First-principles data

According to optB88-vdW//rev-vdW-DF2, Mo(CH2CHCHCH2)2(CH2CHCCH2)* → Mo(CH2CHCHCH2)2* + CH2CHCCH2* on Mo(110) (remark: this method puts whole depositions too far uphill) has a reaction energy with each species adsorbed separately of -0.93 eV. At the optB88-vdW//rev-vdW-DF2 level, H atom transfer from adsorbed SiH4 to the Si-terminated Mo5Si3(110) surface, leaving SiH3* (remark: not checked against measurements) shows a reaction energy with each species adsorbed separately of -0.76 eV. At the r2SCAN+rVV10//rev-vdW-DF2 level, cyclo[CH2CH2CH2CH2CH2CH2CHCH]* → cyclo[CH2CH2CH2CHCH2CH2CHCH]* + H* on Ir(111) (remark: not checked against measurements) shows a reaction energy with each species adsorbed separately of -0.16 eV. At the optB88-vdW//rev-vdW-DF2 level, the reaction chd* → cyclo[CH2CHCHCHCHCH]* + H* on Al-terminated Al3Ti(110) (chd: 1,3-cyclohexadiene) (remark: not checked against measurements) shows a reaction energy with each species adsorbed separately of 0.13 eV. According to ωB97M-V//r2SCAN+rVV10, the reaction O-H* + ZrCl4 → O-ZrCl3* + HCl on a-HfO2 slab with 6.7 surface OH per nm² (1.19 nm² of surface per supercell) (remark: not checked against measurements; includes a surface proton's move; one patch of a glass that a learned potential made) has a ΔE_rxn (separated reactants → adsorbed products) of -1.92 eV, a ΔE, separated reactants → separated products of -1.67 eV and a gaseous product desorption energy of 0.25 eV. At the rev-vdW-DF2 level, the reaction CH3N(C)CH3* → N(CH3)2* + C* on Al/Ni-terminated NiAl(110) (remark: not checked against measurements) shows a reaction energy with each species adsorbed separately of 0.26 eV. At the r2SCAN+rVV10 level, the reaction Ru(tmm)(CO)3 → Ru(tmm)(CO)2* + CO (Ru(tmm)(CO)3 = tricarbonyl(trimethylenemethane)ruthenium) on disordered RuO2/Ru(0001) with 3.8 OH nm⁻², a stand-in for ruthenium's native oxide (1.57 nm² of surface per supercell) (remark: not checked against measurements; one patch of a glass that a learned potential made; other bonds change too) shows a ΔE, separated reactants → separated products of 0.33 eV. At the rev-vdW-DF2 level, the reaction Rh(CH2CHCH2)* → Rh* + CH2CHCH2* on Rh(111) precovered with 11.9 O per nm² (1.01 nm² cell) (remark: this method puts whole depositions too far uphill; the layer rearranges into a higher form than its reference, and a lower one may exist) shows a reaction energy with each species adsorbed separately of 0.78 eV. According to optB88-vdW//rev-vdW-DF2, the reaction Al(CH3)3I* + Cu* → Al(CH3)2I* + Cu(CH3)* on Al-terminated θ-CuAl2(001) (remark: this method puts whole depositions too far uphill; the surface itself rearranges) has a reaction energy with each species adsorbed separately of -0.28 eV. According to optB88-vdW//rev-vdW-DF2, CH2CN* → CH2* + CN* on Si-terminated IrSi(011) (b < a < c) (remark: not checked against measurements) has a reaction energy with each species adsorbed separately of 0.57 eV. According to HSE06-D3(BJ)//r2SCAN+rVV10, the reaction N-H* + Mo(NtBu)2(NMe2)2 → N-Mo(NtBu)2(NMe2)* + HNMe2 (Mo(NtBu)2(NMe2)2 = bis(tert-butylimido)bis(dimethylamido)molybdenum) on amorphous Si3N4 with 4.3×10¹⁴ cm⁻² NH2 and 4.3×10¹⁴ cm⁻² NH (2.33 nm² of surface per supercell) (remark: not checked against measurements; its edge-sharing tetrahedra may be unusually reactive; one patch of a glass that a learned potential made; the gaseous product is hardly bound there; the slab has a lower form) has a ΔE_rxn (separated reactants → adsorbed products) of -0.84 eV. According to HSE06-D3(BJ)//r2SCAN+rVV10, the etch step (*Si)GeCl3 + *Si-Cl → *Si-*Si + GeCl4(g), where the two that stay were already bonded before the step (GeCl4 leaving, with a neighbour's Cl; once the site has reacted with 2 Cl2; Ge in place of the reacting Si atom) on Si(100)-(2×1), with one Cl on each dimer atom (1.18 nm² cell) (remark: r2SCAN+rVV10 missed its lab check on desorption; includes the strain of a crowded layer) has a reaction energy with the separated products as the final state of 0.20 eV. At the r2SCAN+rVV10//rev-vdW-DF2 level, the surface reaction NH3(ads) + Br(ads) → NH2(ads) + HBr(ads) on Si-terminated TiSi(210) (lattice parameters b < c < a) (remark: not checked against measurements) shows a reaction energy with each species adsorbed separately of 1.58 eV. According to optB88-vdW//r2SCAN+rVV10, the reaction O-H* + Ru(EtCp)2 → O-Ru(EtCp)* + EtCpH (Ru(EtCp)2 = bis(ethylcyclopentadienyl)ruthenium) at a full inhibitor layer of ethanol (bound by EtOH + OH* → C2H5O* + H2O; 4.1 per nm²), less one molecule per cell, on amorphous TiO2 with 4.1 OH per nm² (1.46 nm² cell) (remark: not checked against measurements; one patch of a glass that a learned potential made) has a ΔE_rxn (separated reactants → adsorbed products) of 0.20 eV. According to rev-vdW-DF2//r2SCAN+rVV10, the reaction H* + H* → H2(g) (recombinative desorption) at the two atoms of one dimer (Ge-H and Ge-H) on otherwise clean Si(001)-2×1, with its top three layers of Ge (slab model with a 2.36 nm² lateral cell) (remark: not checked against measurements; other bonds change too; the surface rearranged as it relaxed) has a ΔE to the non-interacting products (reaction energy) of 0.79 eV, an energy of reaction to the adsorbed products (desorption not included) of 0.72 eV and a ΔE_des of the gaseous product of 0.07 eV. According to optB88-vdW//rev-vdW-DF2, the reaction ZrCl3* → ZrCl2* + Cl* on Si-terminated ZrSi2(021) (axes c < a < b) (remark: this method puts whole depositions too far uphill) has a reaction energy with each species adsorbed separately of 0.07 eV. According to optB88-vdW//rev-vdW-DF2, the reaction RuO(cymene)* → RuO* + cymene* on Ru(10-15) (cymene: p-cymene) (remark: this method puts whole depositions too far uphill; a bond is so stretched that an adsorbate may be little more than its pieces) has a reaction energy with each species adsorbed separately of -0.41 eV. At the r2SCAN+rVV10//rev-vdW-DF2 level, SiICH2CHCH2* dissociation into CH2CHCH2* and SiI* on the Ni/Si-terminated NiSi(111) surface (remark: not checked against measurements; the surface itself rearranges) shows a reaction energy with each species adsorbed separately of -0.90 eV. According to optB88-vdW//rev-vdW-DF2, the reaction Ti(CH3CH(CH2)CH3)(CH3)Cl2* → Ti(CH3)Cl2* + CH3CH(CH2)CH3* on Al-terminated γ-TiAl(110) (remark: this method puts whole depositions too far uphill) has a reaction energy with each species adsorbed separately of 0.28 eV. According to rev-vdW-DF2//r2SCAN+rVV10, the reaction O-H* + O-SiH3* → (O)2SiH2* + H2 (later ligand exchange; following O-H* + SiH3(NiPr2) → O-SiH3* + HNiPr2; the grafted Si is bonded to one O of the surface) on amorphous SiO2 with an areal OH density of 4.1 groups/nm² (slab model with a 1.45 nm² lateral cell) (remark: not checked against measurements; one patch of a glass that a learned potential made) has a ΔE to the non-interacting products (reaction energy) of -0.65 eV, an energy of reaction to the adsorbed products (desorption not included) of -0.71 eV and a ΔE_des of the gaseous product of 0.06 eV. At the r2SCAN+rVV10 level, the reaction As (second layer) + Si (top layer) → As (top layer) + Si (second layer) (direct exchange between the top two layers; the two bonded atoms swap places directly, with no adatom or vacancy to help) on clean Si(001)-2×1, strained by −3.0% in its plane (2.22 nm² cell) (remark: not checked against measurements; a bare dimer is flat rather than buckled in some state) shows a reaction energy of -1.04 eV. According to optB88-vdW//rev-vdW-DF2, CHC(CH)OH* → CHCOH* + CH* on Ni(111) (remark: not checked against measurements) has a reaction energy with each species adsorbed separately of -0.14 eV. At the optB88-vdW//rev-vdW-DF2 level, the step in which adsorbed TaBr5 and adsorbed AlH2 react to give adsorbed TaBr4 and adsorbed AlH2Br on Al-terminated Al3Ta(110) (remark: this method puts whole depositions too far uphill) shows a reaction energy with each species adsorbed separately of -1.66 eV. According to rev-vdW-DF2, the breakup of surface-bound SiCl2F2 into surface-bound SiCl2F and F fragments on (021)-oriented, Si-terminated C49 TiSi2 (crystal axes chosen so that a < c < b) (remark: not checked against measurements) has a reaction energy with each species adsorbed separately of -0.53 eV. According to r2SCAN+rVV10//rev-vdW-DF2, the reaction Ni(CH3NC(CH2)NCH3)(Me-amd)* → Ni(Me-amd)* + CH3NC(CH2)NCH3* on Si-terminated NiSi2(111) (Me-amd: N,N'-dimethylacetamidinate) (remark: this method puts whole depositions too far uphill) has a reaction energy with each species adsorbed separately of -1.00 eV. According to RPBE//rev-vdW-DF2, the reaction Rh(C2H4)(Cp)* → Rh(Cp)* + C2H4* on Si-terminated MnP-type RhSi(011) (axes b < a < c) (remark: this method puts whole depositions too far uphill) has a reaction energy with each species adsorbed separately of -1.12 eV. According to rev-vdW-DF2 on r2SCAN+rVV10 geometries, the reaction Si-N + HF → Si-F + H-N of one molecule with one Si-N bond in vitreous Si2N2O (single typical site: bond length 1.75 Å, Si under attack with 4 N neighbors, departing N with 3 Si neighbors and angles to the bond of 109° and 121°) (remark: the same calculation in r2SCAN+rVV10 missed its lab check on reaction energies; a learned potential made the glass; the attacked bond doesn't fully break) has a reaction energy relative to the gas-phase molecule and the pristine glass (negative = exothermic) of 0.37 eV. At the r2SCAN+rVV10//rev-vdW-DF2 level, the reaction Ta((CH3)3CN)(NH)* → Ta((CH3)3CNH)N* on N-terminated ε-TaN(10-11) (remark: this method puts whole depositions too far uphill) shows a reaction energy with each species adsorbed separately of 0.07 eV. According to r2SCAN+rVV10//rev-vdW-DF2, the elementary step MoN(CO)* → Mo(CO)* + N* over Mo/N-terminated β-Mo2N(001) (remark: this method puts whole depositions too far uphill) has a reaction energy with each species adsorbed separately of 0.21 eV. At the r2SCAN+rVV10 level, the reaction O-H* + AlMe3 → O-AlMe2* + CH4 (AlMe3 = trimethylaluminium) on Cu native-oxide surrogate, Cu2O(100) with 5.6 bridging OH per square nanometer (1.43 nm² of surface per supercell) (remark: not checked against measurements) shows a ΔE_rxn (separated reactants → adsorbed products) of -2.33 eV, a ΔE, separated reactants → separated products of -2.04 eV, a ΔE_rxn (separated reactants → separated products, surface annealed) of -2.41 eV and a gaseous product desorption energy of 0.30 eV. At the optB88-vdW//r2SCAN+rVV10 level, the reaction BuSH → SH* + C4H9* (BuSH = butanethiol) on clean Cu(111) (0.88 nm² of surface per supercell) (remark: not checked against measurements) shows a reaction energy from the separated reactants to the adsorbed products, with the surface annealed of -0.78 eV. At the r2SCAN+rVV10//rev-vdW-DF2 level, the reaction CHCHCC* → C2H2* + C2* on Si-terminated CoSi2(111) (remark: not checked against measurements) shows a reaction energy with each species adsorbed separately of 0.02 eV.